{"compound": "IrAl3", "space_group": "P63/mmc, No. 194", "system": "palladium-for-iridium substitution (Pd_{Ir}), 12.5% Pd doping", "method": "v2-sregTM", "D(E) averaged from about 0.4 eV below to about 0.4 eV above EF [states/eV per atom]": 0.248}
{"compound": "LaNi4Si", "space_group": "Cmmm, No. 65", "system": "hafnium-for-lanthanum substitution (Hf_{La}), sublattice concentration 1/6", "method": "LDA", "remark": "doubtful: it includes the strain energy of another functional's geometry", "substitution energy E_sub [eV]": -0.19}
{"compound": "BaPd8P2 (001) surface", "space_group": "C2/m, No. 12", "system": "t_film = 22.5 Å", "method": "PBEsol", "D(E) averaged from about 0.2 eV below to about 0.2 eV above EF [states/eV per atom]": 0.370}
{"compound": "Rh2Pd", "space_group": "P-3m1", "system": "(0001) surface, 19.8 Å film", "method": "WC", "remark": "doubtful: it includes the strain energy of another functional's geometry", "γ_surf [J m⁻²]": 2.60}
{"compound": "CdHg2Zn3Se6", "space_group": "Pmm2, No. 25", "system": "neutral missing selenium atom (v_{Se}) (site 5 of 6), 24 atoms/cell", "method": "HISS", "computed largest Eg near the Fermi energy [eV]": 1.876, "computed occupied-unoccupied gap [eV]": 1.876}
{"compound": "Hf2TiSiC4 (11-20) surface", "space_group": "P3m1, No. 156", "system": "t_film = 6.8 Å", "method": "PBEsol", "electron affinity [eV]": 2.88}
{"compound": "SrNi2In2", "space_group": "C2/m, No. 12", "method": "PBEsol", "bulk modulus B [GPa]": 64}
{"compound": "Pt4Cu3", "space_group": "R3, No. 146", "system": "neutral missing platinum atom (v_{Pt}) (site 2 of 2), 28 atoms/cell", "method": "r²SCAN", "D(E) averaged from about 0.4 eV below to about 0.4 eV above EF [states/eV per atom]": 0.757}
{"compound": "Hf3TiSe4Te4", "space_group": "P3m1, No. 156", "system": "bismuth-for-selenium substitution (Bi_{Se}) (site 3 of 4), sublattice concentration 1/12", "method": "OFR2", "remark": "doubtful: it includes the strain energy of another functional's geometry", "substitution energy E_sub [eV]": 2.78}
{"compound": "Ir2Pt", "space_group": "P-3m1, No. 164", "system": "palladium-for-platinum substitution (Pd_{Pt}), sublattice concentration 1/9", "method": "HSE06", "D(E) averaged from about 0.4 eV below to about 0.4 eV above EF [states/eV per atom]": 0.835}
{"compound": "LaTlI", "space_group": "P-3m1, No. 164", "method": "rVV10", "remark": "without LO-TO splitting", "ω_max(Γ) [1/cm]": 129}
{"compound": "HoTiGe (100) surface", "space_group": "P4/nmm, No. 129", "system": "t_film = 4.0 Å", "method": "PBEsol+DMFT", "highest long-lived on-site d-electron moment in the paramagnetic (PM) phase [μB]": 0.636, "instantaneous d-shell moment (maximum over sites) [μB]": 1.738, "quasiparticle mass enhancement 1/Z": 1.430}
{"compound": "silica", "space_group": "I-42d, No. 122", "system": "iron-for-silicon substitution (Fe_{Si}), 6.25% Fe doping", "method": "PBEsol", "total spin magnetic moment of the cell [μB]": 4, "largest single-site spin moment (m_max) [μB]": 2.881}
{"compound": "Ni6Zn2N (111) surface", "space_group": "Fm-3m, No. 225", "system": "t_film = 4.2 Å", "method": "r²SCAN", "D(E) averaged from about 0.2 eV below to about 0.2 eV above EF [states/eV per atom]": 0.889}
{"compound": "NpCo2", "space_group": "Fd-3m, No. 227", "system": "neutral missing cobalt atom (v_{Co}), 24 atoms/cell", "method": "PBEsol", "remark": "doubtful", "D(E) averaged from about 0.4 eV below to about 0.4 eV above EF [states/eV per atom]": 2.083, "total spin magnetic moment of the cell [μB]": 13.74, "largest single-site spin moment (m_max) [μB]": 2.176}
{"compound": "Zn2PbMnO6", "space_group": "R3", "method": "HLE16", "me* [m_e]": 1.33}
{"compound": "MgHgS2 (010) surface", "space_group": "Pmc21, No. 26", "system": "t_film = 14.0 Å", "method": "PBEsol", "ionization potential [eV]": 6.26}
{"compound": "Ba2Pd4Sn3Bi", "space_group": "C222, No. 21", "system": "antimony-for-tin substitution (Sb_{Sn}) (5-fold site), sublattice concentration 1/9", "method": "PBEsol", "a-axis length [Å]": 6.725, "lattice constant b [Å]": 6.715, "unit cell dimension c [Å]": 10.74, "mean distance between the dopant and its 5 nearest neighbours [Å]": 2.655, "atomic volume change ΔΩ/Ω0 [%]": -0.153}
{"compound": "cesium nonachlorodibismuthate (10-11) surface", "space_group": "P321, No. 150", "system": "t_film = 10.8 Å", "method": "LDA", "electron affinity [eV]": 3.59}
{"compound": "delta-Al3Ni2", "space_group": "P-3m1, No. 164", "system": "copper-for-aluminum substitution (Cu_{Al}) (6-fold site), sublattice concentration 1/18", "method": "PET-OMat-S (machine-learned potential)", "substitution energy E_sub [eV]": 1.42}
{"compound": "CaCu2In (001) surface", "space_group": "Pmma, No. 51", "system": "t_film = 14.3 Å", "method": "HSE06", "D(E) averaged from about 0.2 eV below to about 0.2 eV above EF [states/eV per atom]": 0.398}
{"compound": "Ti8Mn2Co5Rh", "space_group": "I4/mmm, No. 139", "method": "r²SCAN", "D(E) averaged from about 0.4 eV below to about 0.4 eV above EF [states/eV per atom]": 0.583, "spin polarization P close to the Fermi level [%]": 49.75, "largest single-site spin moment (m_max) [μB]": 1.381}
{"compound": "Ba2Cd2Sb3", "space_group": "C2/m", "system": "neutral Ba vacancy (10-fold site), 28-atom cell, from the pure elements", "method": "PBEsol", "remark": "doubtful: it relaxed to a cell whose proportions differ from the given one's by over 8%", "E_form [eV]": 4.05}
{"compound": "stannite-type MgCu2SnSe4", "method": "revPBE0", "remark": "doubtful", "computed largest Eg near the Fermi energy [eV]": 1.611}